First-principles data

[LDA] ordered W0.5Mo0.5Te2 (P-6m2, No. 187): conduction-band effective mass = 0.46 m₀
[MS2] BaSrZr2O6 (P4/mmm) (remark: doubtful: it includes the strain energy of another functional's geometry): heat of formation = -3.4 eV per atom
[PET-OMat-S+D3(BJ) (machine-learned potential)] ordered Hf0.5Ti0.5S2 (P-3m1, No. 164), +2% (0001) biaxial strain: cell volume per atom = 21 A^3/atom
[r²SCAN] SnZrPb2O6 (P4/mmm, No. 123), P = 8 GPa: volume strain ε_V = -4.167 %
[HSE] Ti3GeO8 (Pm): theoretical energy band gap = 4.6 eV
[PET-OMat-S (machine-learned potential)] ordered NiGe0.25Si0.75 (Pm, No. 6): heat of formation = -0.4 eV per atom
[PET-MAD-S 1.6 (machine-learned potential)] ordered Ga0.5Al0.5Sb (R3m, No. 160), +2% (0001) biaxial strain: cell volume per atom = 30 A^3/atom
[GGA-PBE] MoTa3 (P2/m, No. 10): electronic DOS in a window of about ±0.2 eV centered on the Fermi energy = 1.045 states/eV per atom
[GGA-PBEsol] Sn2Re2SeTe7 (P3m1) (remark: doubtful: it includes the strain energy of another functional's geometry): heat of formation = 0.2 eV per atom
[r²SCAN] Al2In4AsSb5 (P3m1, No. 156): cell volume per atom = 32 A^3/atom
[PET-OMat-S (machine-learned potential)] Pt2FeCrP2 (P-62m, No. 189): softest optical mode frequency at q = 0 (negative if unstable) = -52.73 cm⁻¹
[GGA-PBEsol] AlRuBi2O6 (R3, No. 146), lattice fixed to that of Bi2RuScO6: magnetization M = 0.1 μB per atom
[WC] NbHf2N3 (Immm, No. 71), lattice fixed to that of Ti2NbN3: theoretical energy band gap = 0.0 eV
[GGA-PBE] ReBaO3 (Pm-3m, No. 221), +1% (111) biaxial strain: cell volume per atom = 13 A^3/atom
[GGA-PBEsol] ordered AlP0.5Sb0.5 (P3m1, No. 156): theoretical energy band gap = 0.2 eV
[RPBE] HgTm (Pm-3m, No. 221): electronic DOS in a window of about ±0.2 eV centered on the Fermi energy = 3.899 states/eV per atom, average Fermi velocity = 0.973 10⁵ m/s, DOS spin polarization near E_F = -86.91 %, maximum local spin moment = 1.512 μ_B